{"compound": "rhombohedral LuNbC₂ (lutetium niobium carbide)", "space_group": "R-3m", "method": "DFT (PBE)", "density of states at the Fermi level [states/eV per atom]": 0.166, "mean Fermi velocity [10⁵ m/s]": 5.163}
{"compound": "HfN", "space_group": "Fm-3m", "system": "at 9 GPa", "method": "DFT (PBEsol)", "density of states at the Fermi level [states/eV per atom]": 0.294, "mean Fermi velocity [10⁵ m/s]": 11.17}
{"compound": "tetragonal Ti₂Fe₄SnC (titanium iron tin carbide)", "space_group": "P4/mmm", "system": "external pressure of 5 GPa", "method": "DFT-LDA", "density of states at the Fermi level [states/eV per atom]": 0.221}
{"compound": "cubic Mn", "space_group": "Fm-3m", "method": "LAK", "density of states at the Fermi level [states/eV per atom]": 1.180, "mean Fermi velocity [10⁵ m/s]": 4.333}
{"compound": "CePd2Si2", "space_group": "I4/mmm", "system": "-2.4% biaxial strain in the (001) plane, other dimensions held", "method": "PW91", "density of states at the Fermi level [states/eV per atom]": 1.141}
{"compound": "orthorhombic W-Mn compound WMn", "space_group": "Cmmm", "method": "DFT-LDA", "density of states at the Fermi level [states/eV per atom]": 0.916, "mean Fermi velocity [10⁵ m/s]": 4.448, "spin polarisation near the Fermi level [%]": 37.76, "largest spin moment on one atom [μB]": 1.284}
{"compound": "tetragonal Ru-Pd-Al compound RuPdAl₂", "space_group": "P4/mmm", "system": "with the lattice vectors of RuNiAl₂", "method": "DFT-LDA", "density of states at the Fermi level [states/eV per atom]": 0.194, "mean Fermi velocity [10⁵ m/s]": 8.106}
{"compound": "trigonal TaNbC (tantalum niobium carbide)", "space_group": "P3m1", "method": "DFT (PBE)", "density of states at the Fermi level [states/eV per atom]": 0.251}